Relaxed structures from a DFT study of P at the coincidence interface of Cu(111) with two sheets of graphene

They can include metastable forms and reference structures, such as a clean host or a free molecule. Learned potentials proposed many of the starting structures, and made any amorphous part.

A periodic cell (Cu107P), relaxed in r2SCAN+rVV10:
108
Lattice="10.6787 0 0 0 10.6787 0 0 0 10.6787" pbc="T T T"
Cu 3.532 0.001 0
P 7.119 0 0
Cu 1.778 1.787 0.001
Cu 5.341 1.779 0.002
Cu 8.897 1.777 -0.001
Cu 3.562 3.557 0
Cu 7.121 3.587 0.001
Cu 10.674 3.557 0.001
Cu 1.779 5.339 0
Cu 5.332 5.339 0.001
Cu 8.905 5.34 -0.001
Cu 3.563 7.122 -0.001
Cu 7.116 7.091 -0.001
Cu 10.675 7.121 0
Cu 1.781 8.892 -0.001
Cu 5.34 8.901 0.001
Cu 0.027 10.677 0
Cu 5.338 0 1.783
Cu 3.559 1.781 1.781
Cu 7.119 1.777 1.781
Cu 10.676 1.779 1.781
Cu 1.777 3.561 1.78
Cu 5.34 3.559 1.78
Cu 8.9 3.56 1.781
Cu 0 5.34 1.779
Cu 3.56 5.338 1.78
Cu 7.119 5.34 1.787
Cu 1.781 7.117 1.781
Cu 5.339 7.12 1.78
Cu 8.898 7.12 1.779
Cu 0 8.897 1.779
Cu 3.561 8.898 1.782
Cu 7.117 8.9 1.781
Cu 1.78 10.677 1.787
Cu 8.898 10.676 1.781
Cu 3.562 0 3.559
Cu 1.778 1.782 3.561
Cu 5.34 1.78 3.559
Cu 8.899 1.779 3.56
Cu 0 3.563 3.561
Cu 3.556 3.562 3.561
Cu 7.12 3.556 3.557
Cu 1.779 5.339 3.559
Cu 5.339 5.34 3.56
Cu 8.899 5.341 3.561
Cu 0.001 7.118 3.561
Cu 3.557 7.115 3.562
Cu 7.119 7.122 3.557
Cu 1.78 8.896 3.561
Cu 5.338 8.897 3.561
Cu 8.898 8.898 3.56
Cu 7.119 10.677 3.589
Cu 10.676 10.677 3.558
Cu 1.779 0 5.339
Cu 5.333 0 5.339
Cu 8.904 -0.001 5.34
Cu 0 1.782 5.339
Cu 3.558 1.782 5.338
Cu 7.12 1.786 5.339
Cu 1.78 3.561 5.34
Cu 5.337 3.561 5.339
Cu 8.9 3.561 5.338
Cu 0 5.34 5.34
Cu 3.559 5.338 5.339
Cu 7.118 5.339 5.339
Cu 1.779 7.117 5.339
Cu 5.337 7.118 5.341
Cu 8.9 7.118 5.34
Cu 0.001 8.897 5.34
Cu 3.558 8.897 5.34
Cu 7.117 8.892 5.34
Cu 3.562 0.001 7.121
Cu 7.118 0.002 7.09
Cu 10.675 0 7.12
Cu 1.778 1.782 7.118
Cu 5.339 1.78 7.119
Cu 8.899 1.782 7.118
Cu 0.001 3.563 7.117
Cu 3.558 3.56 7.118
Cu 7.118 3.556 7.122
Cu 1.78 5.339 7.12
Cu 5.339 5.338 7.118
Cu 8.898 5.338 7.119
Cu 0.002 7.116 7.118
Cu 3.558 7.116 7.118
Cu 7.117 7.122 7.122
Cu 1.78 8.896 7.118
Cu 5.338 8.899 7.118
Cu 8.898 8.898 7.12
Cu 1.779 0.001 8.892
Cu 5.339 0.002 8.898
Cu 8.899 -0.001 8.896
Cu 3.558 1.781 8.899
Cu 7.12 1.778 8.898
Cu 10.676 1.78 8.897
Cu 1.778 3.561 8.898
Cu 5.339 3.558 8.9
Cu 8.899 3.558 8.899
Cu 3.558 5.338 8.899
Cu 7.118 5.338 8.892
Cu 10.677 5.34 8.899
Cu 1.781 7.118 8.898
Cu 5.338 7.119 8.898
Cu 8.897 7.119 8.899
Cu -0.001 8.897 8.898
Cu 3.561 8.9 8.898
Cu 7.118 8.902 8.898
Cu 8.896 8.9 10.677

A periodic cell (Cu108P), relaxed in r2SCAN+rVV10:
109
Lattice="10.6787 0 0 0 10.6787 0 0 0 10.6787" pbc="T T T"
P 10.112 1.756 0.001
Cu 8.9 0.052 1.716
Cu 8.892 3.5 1.724
Cu 3.571 1.774 1.778
Cu 1.824 3.591 1.811
Cu 5.308 3.586 1.806
Cu 0.005 5.372 1.811
Cu 3.567 5.356 1.799
Cu 7.122 5.356 1.802
Cu 1.792 7.114 1.803
Cu 5.348 7.114 1.8
Cu 8.897 7.114 1.784
Cu 0.004 8.853 1.814
Cu 3.57 8.873 1.798
Cu 7.125 8.875 1.8
Cu 1.825 10.636 1.812
Cu 5.311 10.644 1.805
Cu 0.133 1.776 2.026
Cu 6.971 1.776 1.977
Cu 8.9 5.323 3.543
Cu 8.9 8.907 3.543
Cu 1.852 1.775 3.626
Cu 5.279 1.774 3.619
Cu 8.89 1.774 3.595
Cu 0.006 3.591 3.595
Cu 3.568 3.58 3.575
Cu 7.121 3.582 3.576
Cu 1.785 5.355 3.573
Cu 5.348 5.352 3.57
Cu 3.569 7.116 3.571
Cu 7.134 7.116 3.567
Cu 10.671 7.114 3.573
Cu 1.786 8.875 3.574
Cu 5.35 8.878 3.57
Cu 0.005 10.637 3.595
Cu 3.57 10.647 3.577
Cu 7.125 10.647 3.574
Cu 0.013 1.775 5.333
Cu 3.567 1.774 5.334
Cu 7.104 1.776 5.335
Cu 1.793 3.585 5.333
Cu 5.346 3.581 5.333
Cu 8.898 3.565 5.334
Cu 7.133 5.349 5.332
Cu 3.569 5.354 5.333
Cu 10.671 5.352 5.332
Cu 1.78 7.115 5.334
Cu 5.354 7.114 5.333
Cu 8.9 7.116 5.334
Cu 3.571 8.876 5.334
Cu 7.134 8.881 5.334
Cu 10.671 8.877 5.335
Cu 1.792 10.644 5.335
Cu 5.349 10.648 5.335
Cu 8.896 10.664 5.335
Cu 1.85 1.775 7.042
Cu 5.278 1.776 7.048
Cu 8.889 1.776 7.074
Cu 0.006 3.592 7.072
Cu 3.568 3.58 7.091
Cu 7.122 3.583 7.09
Cu 8.9 5.324 7.123
Cu 1.787 5.354 7.093
Cu 5.348 5.351 7.096
Cu 3.57 7.114 7.096
Cu 7.134 7.114 7.1
Cu 10.671 7.111 7.094
Cu 1.788 8.874 7.094
Cu 5.351 8.877 7.098
Cu 8.9 8.906 7.125
Cu 0.005 10.64 7.075
Cu 3.57 10.649 7.091
Cu 7.125 10.648 7.094
Cu 0.132 1.781 8.649
Cu 6.972 1.778 8.688
Cu 8.898 0.049 8.948
Cu 3.571 1.775 8.891
Cu 8.893 3.506 8.942
Cu 1.824 3.591 8.856
Cu 5.308 3.587 8.862
Cu 0.006 5.371 8.858
Cu 3.568 5.355 8.867
Cu 7.122 5.356 8.867
Cu 1.794 7.112 8.863
Cu 5.347 7.114 8.868
Cu 8.897 7.112 8.883
Cu 0.007 8.851 8.851
Cu 3.571 8.873 8.867
Cu 7.123 8.873 8.868
Cu 1.825 10.637 8.854
Cu 5.312 10.645 8.862
Cu 1.805 1.771 10.674
Cu 5.398 1.778 10.672
Cu 8.059 1.785 10.67
Cu 3.57 3.556 10.674
Cu 0.128 3.792 10.672
Cu 6.967 3.762 10.674
Cu 1.848 5.403 10.673
Cu 5.276 5.4 10.673
Cu 8.89 5.372 10.675
Cu 0.014 7.115 10.672
Cu 3.567 7.113 10.673
Cu 7.104 7.113 10.673
Cu 1.857 8.819 10.671
Cu 5.28 8.83 10.672
Cu 8.887 8.853 10.673
Cu 0.14 10.413 10.67
Cu 6.972 10.475 10.673
Cu 3.572 10.671 10.673

A periodic cell (C52Cu83P), relaxed in r2SCAN+rVV10 with the first 38 atoms held:
136
Lattice="7.5521 4.3602 0 -7.5521 4.3602 0 0 0 22.0995" pbc="T T T"
C -0.976 0.972 15.995
C 1.734 1.643 15.992
C 3.09 1.979 15.993
C -0.589 2.314 15.988
C 0.766 2.649 15.987
C -2.912 2.985 15.992
C -1.557 3.321 15.987
C 3.477 3.32 15.992
C -5.236 3.655 15.992
C 4.833 3.656 15.995
C -3.881 3.991 15.993
C 1.154 3.991 15.98
C 2.509 4.326 15.987
C -6.204 4.662 15.993
C -1.17 4.662 15.98
C 0.186 4.997 15.978
C 5.22 4.997 15.995
C -3.493 5.333 15.992
C -2.138 5.668 15.987
C 2.897 5.668 15.988
C 4.252 6.003 15.995
C 0.573 6.339 15.98
C 1.929 6.674 15.987
C -1.75 7.01 15.988
C -0.395 7.345 15.987
C -0.008 8.686 15.992
Cu -1.072 1.363 19.25
Cu 5.219 3.543 19.25
Cu 3.962 5.725 19.25
Cu 1.446 1.365 19.251
Cu -4.851 3.544 19.251
Cu -2.331 3.541 19.253
Cu 0.188 3.544 19.256
Cu 2.705 3.545 19.253
Cu -3.59 5.722 19.251
Cu -1.074 5.722 19.256
Cu 1.443 5.726 19.256
Cu 0.183 7.905 19.253
Cu -2.327 2.096 1.232
Cu 0.193 2.096 1.231
Cu 2.715 2.097 1.232
Cu -6.097 4.277 1.227
Cu -3.579 4.276 1.232
Cu -1.065 4.272 1.233
Cu 1.452 4.272 1.233
Cu 3.968 4.277 1.232
Cu 6.485 4.276 1.227
Cu -2.324 6.455 1.232
Cu 0.193 6.454 1.229
Cu 2.711 6.455 1.231
Cu -1.063 1.374 3.28
Cu 1.46 1.374 3.279
Cu -4.833 3.553 3.279
Cu -2.319 3.553 3.288
Cu 0.199 3.552 3.291
Cu 2.718 3.551 3.288
Cu 5.231 3.552 3.28
Cu -3.577 5.731 3.291
Cu -1.06 5.729 3.281
Cu 1.457 5.728 3.281
Cu 3.975 5.732 3.29
Cu 0.199 7.912 3.27
Cu 0.199 0.649 5.317
Cu -3.575 2.825 5.341
Cu -1.061 2.828 5.342
Cu 1.46 2.828 5.342
Cu 3.97 2.822 5.342
Cu -4.843 5.001 5.346
Cu -2.323 5.001 5.343
Cu 0.199 5.01 5.347
Cu 2.718 5.002 5.341
Cu 5.238 5.002 5.344
Cu -1.063 7.183 5.318
Cu 1.46 7.184 5.318
Cu -2.303 2.095 7.391
Cu 0.201 2.115 7.371
Cu 2.707 2.092 7.396
Cu -6.107 4.272 7.372
Cu -3.588 4.272 7.395
Cu -1.059 4.297 7.397
Cu 1.463 4.293 7.395
Cu 3.992 4.269 7.394
Cu 6.509 4.274 7.371
Cu -2.327 6.453 7.373
Cu 0.203 6.475 7.375
Cu 2.729 6.452 7.37
Cu -1.042 1.365 9.426
Cu 1.451 1.358 9.437
Cu -4.854 3.552 9.434
Cu -2.316 3.558 9.421
Cu 0.206 3.555 9.413
Cu 2.727 3.551 9.422
Cu 5.268 3.555 9.432
Cu -3.567 5.736 9.411
Cu 1.458 5.749 9.432
Cu 3.98 5.735 9.407
Cu -1.042 5.757 9.439
P 0.213 7.921 9.409
C 0.301 1.323 12.713
C 1.656 1.659 12.693
C -2.023 1.995 12.707
C -0.667 2.329 12.704
C -4.346 2.666 12.702
C -2.99 3.001 12.698
C 2.044 3.001 12.687
C 3.399 3.337 12.692
C -5.315 3.671 12.708
C -0.28 3.671 12.691
C 1.075 4.007 12.689
C 6.11 4.007 12.72
C -2.603 4.342 12.688
C 7.466 4.342 12.73
C -1.248 4.678 12.689
C 3.786 4.678 12.701
C -4.927 5.013 12.692
C 5.142 5.013 12.712
C -3.572 5.349 12.684
C 1.463 5.349 12.697
C 2.819 5.684 12.701
C -0.861 6.019 12.696
C 0.495 6.355 12.711
C -3.185 6.69 12.69
C -1.829 7.026 12.701
C 0.882 7.696 12.725
Cu 0.188 0.639 21.284
Cu -3.591 2.819 21.283
Cu -1.073 2.816 21.284
Cu 1.448 2.816 21.285
Cu 3.966 2.819 21.283
Cu -4.845 5 21.284
Cu -2.328 4.998 21.285
Cu 0.187 4.996 21.288
Cu 2.703 4.998 21.284
Cu 5.22 5 21.282
Cu -1.071 7.179 21.285
Cu 1.445 7.18 21.286

A periodic cell (C52Cu83P), relaxed in r2SCAN+rVV10 with the first 38 atoms held:
136
Lattice="7.5521 4.3602 0 -7.5521 4.3602 0 0 0 22.0995" pbc="T T T"
C -0.976 0.972 15.995
C 1.734 1.643 15.992
C 3.09 1.979 15.993
C -0.589 2.314 15.988
C 0.766 2.649 15.987
C -2.912 2.985 15.992
C -1.557 3.321 15.987
C 3.477 3.32 15.992
C -5.236 3.655 15.992
C 4.833 3.656 15.995
C -3.881 3.991 15.993
C 1.154 3.991 15.98
C 2.509 4.326 15.987
C -6.204 4.662 15.993
C -1.17 4.662 15.98
C 0.186 4.997 15.978
C 5.22 4.997 15.995
C -3.493 5.333 15.992
C -2.138 5.668 15.987
C 2.897 5.668 15.988
C 4.252 6.003 15.995
C 0.573 6.339 15.98
C 1.929 6.674 15.987
C -1.75 7.01 15.988
C -0.395 7.345 15.987
C -0.008 8.686 15.992
Cu -1.072 1.363 19.25
Cu 5.219 3.543 19.25
Cu 3.962 5.725 19.25
Cu 1.446 1.365 19.251
Cu -4.851 3.544 19.251
Cu -2.331 3.541 19.253
Cu 0.188 3.544 19.256
Cu 2.705 3.545 19.253
Cu -3.59 5.722 19.251
Cu -1.074 5.722 19.256
Cu 1.443 5.726 19.256
Cu 0.183 7.905 19.253
Cu -2.327 2.091 1.226
Cu 0.192 2.092 1.231
Cu 2.707 2.087 1.232
Cu -6.108 4.272 1.232
Cu -3.589 4.27 1.231
Cu -1.068 4.272 1.232
Cu 1.447 4.27 1.232
Cu 3.964 4.268 1.226
Cu 6.482 4.27 1.23
Cu -2.329 6.447 1.232
Cu 0.185 6.453 1.233
Cu 2.703 6.451 1.227
Cu -1.065 1.365 3.278
Cu 1.45 1.365 3.287
Cu -4.848 3.546 3.28
Cu -2.324 3.545 3.279
Cu 0.191 3.544 3.291
Cu 2.708 3.541 3.28
Cu 5.225 3.54 3.279
Cu -3.585 5.724 3.29
Cu -1.067 5.723 3.288
Cu 1.447 5.725 3.28
Cu 3.966 5.724 3.268
Cu 0.19 7.904 3.29
Cu 0.191 0.635 5.34
Cu -3.589 2.818 5.316
Cu -1.077 2.811 5.346
Cu 1.443 2.811 5.342
Cu 3.964 2.819 5.345
Cu -4.848 4.997 5.341
Cu -2.328 4.997 5.341
Cu 0.182 4.993 5.342
Cu 2.701 4.992 5.317
Cu 5.226 4.993 5.315
Cu -1.069 7.172 5.34
Cu 1.45 7.172 5.345
Cu -2.344 2.079 7.369
Cu 0.177 2.08 7.394
Cu 2.704 2.103 7.395
Cu -6.092 4.263 7.393
Cu -3.589 4.281 7.371
Cu -1.083 4.26 7.396
Cu 1.435 4.26 7.372
Cu 3.965 4.282 7.37
Cu 6.494 4.26 7.368
Cu 0.201 6.438 7.396
Cu 2.718 6.441 7.372
Cu -2.327 6.46 7.393
Cu -1.092 1.359 9.427
Cu 1.448 1.364 9.423
Cu -4.836 3.526 9.431
Cu -2.344 3.522 9.432
Cu 0.19 3.542 9.411
Cu 2.718 3.559 9.433
Cu 5.22 3.556 9.426
Cu -3.585 5.717 9.413
Cu -1.067 5.719 9.424
Cu 1.47 5.718 9.435
P 3.963 5.718 9.405
Cu 0.189 7.904 9.411
C 0.348 1.324 12.696
C 1.703 1.66 12.688
C -1.976 1.995 12.718
C -0.621 2.331 12.7
C -4.3 2.667 12.717
C -2.944 3.002 12.713
C 2.09 3.002 12.694
C 3.446 3.338 12.709
C -5.268 3.672 12.698
C -0.233 3.673 12.689
C 1.122 4.008 12.693
C 6.156 4.008 12.712
C -2.557 4.343 12.695
C 7.512 4.343 12.7
C -1.202 4.679 12.689
C 3.833 4.68 12.731
C -4.881 5.014 12.691
C 5.188 5.014 12.73
C -3.525 5.35 12.691
C 1.51 5.35 12.701
C 2.865 5.686 12.725
C -0.815 6.02 12.687
C 0.541 6.356 12.693
C -3.138 6.692 12.698
C -1.783 7.027 12.7
C 0.928 7.697 12.695
Cu 0.184 0.638 21.283
Cu -3.592 2.815 21.284
Cu -1.071 2.817 21.285
Cu 1.447 2.816 21.285
Cu 3.961 2.813 21.284
Cu -4.851 4.994 21.283
Cu -2.333 4.993 21.285
Cu 0.186 4.997 21.287
Cu 2.703 4.996 21.285
Cu 5.219 4.996 21.282
Cu -1.076 7.176 21.284
Cu 1.441 7.178 21.286

A periodic cell (C52Cu83P), relaxed in r2SCAN+rVV10 with the first 38 atoms held:
136
Lattice="7.5521 4.3602 0 -7.5521 4.3602 0 0 0 22.0995" pbc="T T T"
C -0.976 0.972 15.995
C 1.734 1.643 15.992
C 3.09 1.979 15.993
C -0.589 2.314 15.988
C 0.766 2.649 15.987
C -2.912 2.985 15.992
C -1.557 3.321 15.987
C 3.477 3.32 15.992
C -5.236 3.655 15.992
C 4.833 3.656 15.995
C -3.881 3.991 15.993
C 1.154 3.991 15.98
C 2.509 4.326 15.987
C -6.204 4.662 15.993
C -1.17 4.662 15.98
C 0.186 4.997 15.978
C 5.22 4.997 15.995
C -3.493 5.333 15.992
C -2.138 5.668 15.987
C 2.897 5.668 15.988
C 4.252 6.003 15.995
C 0.573 6.339 15.98
C 1.929 6.674 15.987
C -1.75 7.01 15.988
C -0.395 7.345 15.987
C -0.008 8.686 15.992
Cu -1.072 1.363 19.25
Cu 5.219 3.543 19.25
Cu 3.962 5.725 19.25
Cu 1.446 1.365 19.251
Cu -4.851 3.544 19.251
Cu -2.331 3.541 19.253
Cu 0.188 3.544 19.256
Cu 2.705 3.545 19.253
Cu -3.59 5.722 19.251
Cu -1.074 5.722 19.256
Cu 1.443 5.726 19.256
Cu 0.183 7.905 19.253
Cu -2.329 2.092 1.231
Cu 0.186 2.094 1.233
Cu 2.706 2.093 1.232
Cu -6.107 4.274 1.228
Cu -3.585 4.273 1.228
Cu -1.067 4.274 1.233
Cu 1.448 4.269 1.233
Cu 3.965 4.269 1.232
Cu 6.48 4.275 1.232
Cu -2.326 6.455 1.232
Cu 0.188 6.452 1.232
Cu 2.705 6.451 1.228
Cu -1.067 1.368 3.29
Cu 1.447 1.37 3.281
Cu -4.844 3.547 3.27
Cu -2.323 3.548 3.28
Cu 0.192 3.549 3.289
Cu 2.709 3.547 3.291
Cu 5.227 3.546 3.288
Cu -3.582 5.729 3.28
Cu -1.067 5.727 3.292
Cu 1.449 5.725 3.281
Cu 3.967 5.723 3.28
Cu 0.189 7.909 3.28
Cu 0.193 0.637 5.345
Cu -3.585 2.817 5.317
Cu -1.066 2.819 5.342
Cu 1.447 2.822 5.343
Cu 3.967 2.821 5.342
Cu -4.846 5.003 5.317
Cu -2.335 4.995 5.347
Cu 0.185 4.995 5.344
Cu 2.705 5.004 5.346
Cu 5.225 4.997 5.34
Cu -1.075 7.177 5.343
Cu 1.443 7.177 5.319
Cu -2.317 2.085 7.369
Cu 0.203 2.088 7.394
Cu 2.707 2.106 7.372
Cu -6.09 4.267 7.373
Cu -3.602 4.264 7.372
Cu -1.082 4.265 7.398
Cu 1.447 4.29 7.399
Cu 3.968 4.286 7.392
Cu 6.497 4.263 7.394
Cu -2.341 6.445 7.396
Cu 0.178 6.446 7.374
Cu 2.707 6.468 7.373
Cu -1.07 1.37 9.408
Cu 1.461 1.355 9.434
P -4.847 3.548 9.411
Cu -2.354 3.543 9.435
Cu 2.711 3.543 9.412
Cu 5.23 3.544 9.42
Cu 0.189 3.55 9.426
Cu -3.597 5.707 9.437
Cu -1.065 5.728 9.413
Cu 1.461 5.748 9.44
Cu 3.959 5.739 9.426
Cu 0.216 7.909 9.435
C 0.333 1.318 12.698
C 1.688 1.653 12.698
C -1.991 1.989 12.706
C -0.635 2.324 12.694
C -4.315 2.661 12.726
C -2.959 2.995 12.712
C 2.076 2.996 12.69
C 3.431 3.331 12.696
C -5.283 3.666 12.726
C -0.248 3.666 12.682
C 1.107 4.002 12.683
C 6.142 4.001 12.701
C -2.572 4.337 12.694
C 7.497 4.336 12.703
C -1.216 4.673 12.682
C 3.818 4.673 12.705
C -4.896 5.007 12.714
C 5.174 5.008 12.709
C -3.541 5.343 12.698
C 1.495 5.344 12.69
C 2.85 5.68 12.71
C -0.83 6.014 12.684
C 0.526 6.35 12.693
C -3.154 6.685 12.694
C -1.798 7.02 12.693
C 0.914 7.691 12.711
Cu 0.183 0.639 21.284
Cu -3.592 2.817 21.284
Cu -1.075 2.818 21.285
Cu 1.444 2.815 21.285
Cu 3.962 2.814 21.284
Cu -4.85 4.997 21.285
Cu -2.33 4.997 21.286
Cu 0.187 4.998 21.287
Cu 2.703 4.995 21.285
Cu 5.218 4.997 21.282
Cu -1.072 7.179 21.284
Cu 1.444 7.178 21.286

A periodic cell (C52Cu83P), relaxed in r2SCAN+rVV10 with the first 38 atoms held:
136
Lattice="7.5521 4.3602 0 -7.5521 4.3602 0 0 0 22.0995" pbc="T T T"
C -0.976 0.972 15.995
C 1.734 1.643 15.992
C 3.09 1.979 15.993
C -0.589 2.314 15.988
C 0.766 2.649 15.987
C -2.912 2.985 15.992
C -1.557 3.321 15.987
C 3.477 3.32 15.992
C -5.236 3.655 15.992
C 4.833 3.656 15.995
C -3.881 3.991 15.993
C 1.154 3.991 15.98
C 2.509 4.326 15.987
C -6.204 4.662 15.993
C -1.17 4.662 15.98
C 0.186 4.997 15.978
C 5.22 4.997 15.995
C -3.493 5.333 15.992
C -2.138 5.668 15.987
C 2.897 5.668 15.988
C 4.252 6.003 15.995
C 0.573 6.339 15.98
C 1.929 6.674 15.987
C -1.75 7.01 15.988
C -0.395 7.345 15.987
C -0.008 8.686 15.992
Cu -1.072 1.363 19.25
Cu 5.219 3.543 19.25
Cu 3.962 5.725 19.25
Cu 1.446 1.365 19.251
Cu -4.851 3.544 19.251
Cu -2.331 3.541 19.253
Cu 0.188 3.544 19.256
Cu 2.705 3.545 19.253
Cu -3.59 5.722 19.251
Cu -1.074 5.722 19.256
Cu 1.443 5.726 19.256
Cu 0.183 7.905 19.253
Cu -2.33 2.094 1.231
Cu 0.188 2.093 1.228
Cu 2.706 2.094 1.232
Cu -6.106 4.273 1.233
Cu -3.591 4.277 1.232
Cu -1.073 4.275 1.229
Cu 1.45 4.276 1.228
Cu 3.968 4.276 1.231
Cu 6.482 4.272 1.232
Cu -2.332 6.456 1.233
Cu 0.188 6.456 1.232
Cu 2.708 6.457 1.232
Cu -1.069 1.368 3.28
Cu 1.45 1.367 3.281
Cu -4.844 3.55 3.288
Cu -2.329 3.551 3.28
Cu 0.191 3.551 3.27
Cu 2.712 3.552 3.28
Cu 5.226 3.552 3.288
Cu -3.585 5.731 3.291
Cu -1.071 5.733 3.282
Cu 1.452 5.733 3.281
Cu 3.966 5.731 3.29
Cu 0.191 7.911 3.291
Cu 0.188 0.649 5.345
Cu -3.594 2.822 5.342
Cu -1.074 2.822 5.317
Cu 1.45 2.823 5.318
Cu 3.968 2.823 5.342
Cu -4.845 5.002 5.343
Cu -2.325 5.001 5.346
Cu 0.188 5.008 5.319
Cu 2.699 5.001 5.347
Cu 5.219 5 5.341
Cu -1.072 7.186 5.342
Cu 1.447 7.188 5.343
Cu -2.341 2.093 7.37
Cu 0.19 2.115 7.372
Cu 2.718 2.091 7.373
Cu -6.104 4.295 7.396
Cu -3.576 4.269 7.396
Cu -1.057 4.272 7.374
Cu 1.433 4.27 7.374
Cu 3.952 4.271 7.393
Cu 6.481 4.296 7.394
Cu -2.315 6.452 7.395
Cu 0.187 6.473 7.374
Cu 2.691 6.453 7.396
Cu -1.06 1.398 9.43
Cu 1.44 1.397 9.438
Cu 2.69 3.55 9.432
Cu -4.847 3.552 9.425
Cu -2.309 3.553 9.435
P 0.19 3.56 9.411
Cu 5.227 3.556 9.419
Cu -3.587 5.734 9.414
Cu -1.056 5.719 9.436
Cu 1.435 5.714 9.437
Cu 3.966 5.734 9.406
Cu 0.191 7.916 9.412
C 0.328 1.313 12.703
C 1.684 1.649 12.693
C -1.994 1.984 12.714
C -0.639 2.32 12.722
C -4.319 2.655 12.692
C -2.963 2.99 12.701
C 2.071 2.991 12.707
C 3.426 3.326 12.7
C -5.287 3.661 12.683
C -0.252 3.661 12.727
C 1.103 3.996 12.721
C 6.137 3.996 12.7
C -2.576 4.332 12.697
C 7.493 4.331 12.694
C -1.22 4.667 12.71
C 3.814 4.668 12.706
C -4.9 5.003 12.684
C 5.17 5.003 12.709
C -3.544 5.338 12.686
C 1.49 5.338 12.703
C 2.846 5.674 12.7
C -0.834 6.008 12.695
C 0.522 6.344 12.692
C -3.158 6.68 12.693
C -1.802 7.015 12.694
C 0.909 7.686 12.685
Cu 0.185 0.636 21.284
Cu -3.59 2.819 21.283
Cu -1.073 2.818 21.285
Cu 1.444 2.818 21.286
Cu 3.96 2.819 21.284
Cu -4.852 4.998 21.283
Cu -2.335 4.998 21.286
Cu 0.185 4.998 21.288
Cu 2.705 5 21.285
Cu 5.222 4.999 21.282
Cu -1.076 7.177 21.284
Cu 1.443 7.177 21.285

A periodic cell (C52Cu84P), relaxed in r2SCAN+rVV10 with the first 38 atoms held:
137
Lattice="7.5521 4.3602 0 -7.5521 4.3602 0 0 0 22.0995" pbc="T T T"
C -0.976 0.972 15.995
C 1.734 1.643 15.992
C 3.09 1.979 15.993
C -0.589 2.314 15.988
C 0.766 2.649 15.987
C -2.912 2.985 15.992
C -1.557 3.321 15.987
C 3.477 3.32 15.992
C -5.236 3.655 15.992
C 4.833 3.656 15.995
C -3.881 3.991 15.993
C 1.154 3.991 15.98
C 2.509 4.326 15.987
C -6.204 4.662 15.993
C -1.17 4.662 15.98
C 0.186 4.997 15.978
C 5.22 4.997 15.995
C -3.493 5.333 15.992
C -2.138 5.668 15.987
C 2.897 5.668 15.988
C 4.252 6.003 15.995
C 0.573 6.339 15.98
C 1.929 6.674 15.987
C -1.75 7.01 15.988
C -0.395 7.345 15.987
C -0.008 8.686 15.992
Cu -1.072 1.363 19.25
Cu 5.219 3.543 19.25
Cu 3.962 5.725 19.25
Cu 1.446 1.365 19.251
Cu -4.851 3.544 19.251
Cu -2.331 3.541 19.253
Cu 0.188 3.544 19.256
Cu 2.705 3.545 19.253
Cu -3.59 5.722 19.251
Cu -1.074 5.722 19.256
Cu 1.443 5.726 19.256
Cu 0.183 7.905 19.253
Cu -2.325 2.099 1.206
Cu 0.192 2.098 1.206
Cu 2.71 2.097 1.212
Cu -6.105 4.278 1.211
Cu -3.588 4.281 1.212
Cu -1.068 4.276 1.204
Cu 1.454 4.281 1.205
Cu 3.97 4.281 1.207
Cu 6.485 4.275 1.209
Cu -2.331 6.457 1.21
Cu 0.19 6.46 1.208
Cu 2.71 6.462 1.208
Cu -1.062 1.374 3.244
Cu -2.324 3.557 3.246
Cu 0.199 3.557 3.236
Cu 2.717 3.559 3.247
Cu 5.225 3.554 3.248
Cu -1.068 5.732 3.241
Cu 1.455 5.741 3.246
Cu 3.972 5.741 3.247
Cu 1.455 1.374 3.251
Cu -4.844 3.559 3.254
Cu -3.583 5.735 3.267
Cu 0.193 7.915 3.258
Cu 0.198 0.658 5.3
Cu -3.592 2.839 5.287
Cu -1.063 2.833 5.27
Cu 1.46 2.829 5.276
Cu 3.968 2.832 5.311
Cu -4.843 5.011 5.314
Cu -2.32 5.005 5.308
Cu 0.194 5.016 5.271
Cu 2.718 5.021 5.289
Cu 5.224 5.006 5.275
Cu -1.072 7.176 5.282
Cu 1.45 7.2 5.306
Cu -2.343 2.104 7.282
Cu 0.185 2.13 7.332
Cu 2.709 2.095 7.349
Cu -1.05 4.277 7.327
Cu 1.479 4.299 7.274
Cu 3.972 4.292 7.345
Cu 6.482 4.256 7.281
Cu -2.325 6.449 7.349
Cu 0.191 6.48 7.322
Cu 2.705 6.488 7.346
Cu -6.109 4.313 7.369
Cu -3.568 4.281 7.355
Cu -1.184 1.226 9.242
P 0.342 3.847 9.26
Cu 1.368 1.43 9.422
Cu -2.323 3.53 9.379
Cu 5.181 3.502 9.38
Cu -4.853 3.605 9.399
Cu 2.7 3.575 9.386
Cu -3.613 5.733 9.387
Cu -1.077 5.744 9.399
Cu 1.476 5.827 9.41
Cu 3.947 5.758 9.368
Cu 0.175 7.926 9.371
Cu -0.468 2.671 10.874
C 1.759 1.657 12.823
C -4.25 2.666 12.772
C -2.899 3.003 12.832
C 2.145 3.001 12.821
C 3.497 3.336 12.776
C -5.218 3.671 12.757
C 1.182 4.01 12.835
C 6.206 4.006 12.789
C -2.509 4.345 12.82
C -1.156 4.685 12.83
C 3.883 4.677 12.78
C -4.829 5.012 12.778
C 5.236 5.009 12.816
C -3.475 5.349 12.777
C 1.562 5.349 12.771
C 2.917 5.684 12.765
C -0.765 6.021 12.771
C 0.592 6.353 12.751
C -3.088 6.69 12.766
C -1.733 7.027 12.761
C 0.979 7.694 12.751
C 0.011 8.696 12.8
C 0.405 1.313 12.85
C -1.937 1.991 12.862
C -0.572 2.324 12.894
C -0.18 3.679 12.859
Cu 0.186 0.639 21.272
Cu -3.589 2.821 21.272
Cu -1.071 2.819 21.271
Cu 1.447 2.82 21.274
Cu 3.961 2.82 21.273
Cu -4.85 4.999 21.272
Cu -2.334 4.999 21.274
Cu 0.187 5 21.276
Cu 2.706 5.002 21.272
Cu 5.223 5 21.269
Cu -1.075 7.179 21.272
Cu 1.445 7.18 21.274
